WC run on CoSi2, (110) film, about 10 Å thick finished: DOS within ~0.2 eV of EF = 0.488 states/eV per atom